{"compound": "M-phase (P21/c) ZrO2 (111) film with 5 layers of metal ions and vacuum on both sides", "system": "after adsorption of 5 H2O per 49 Å² on each of the two surfaces", "method": "r2SCAN+rVV10", "remark": "not checked against measurements", "layer-averaged bond length for cation layer 1 (layer 1 outermost, both faces averaged) [Å]": 2.147, "layer-averaged bond length for cation layer 2 (layer 1 outermost, both faces averaged) [Å]": 2.140, "layer-averaged bond length for cation layer 3 (layer 1 outermost, both faces averaged) [Å]": 2.141}
{"compound": "a free-standing (101) film of 5 cation layers cut from tetragonal (P42/nmc) Hf0.5Zr0.5O2", "system": "indexed on a 3.6 × 3.6 × 5.2 Å cell, Hf and Zr in alternate planes, at -3% biaxial strain, bare", "method": "r2SCAN+rVV10", "remark": "not checked against measurements", "avg. bond length (cation layer no. 1 from the +P surface) [Å]": 2.157, "avg. bond length (cation layer no. 2 from the +P surface) [Å]": 2.145, "avg. bond length (cation layer no. 3 from the +P surface) [Å]": 2.146, "avg. bond length (cation layer no. 4 from the +P surface) [Å]": 2.149, "avg. bond length (cation layer no. 5 from the +P surface) [Å]": 2.159}